With PBEsol, we obtain for Ca₃SiN₃ (#148) an E_f of -1.17 eV atom⁻¹.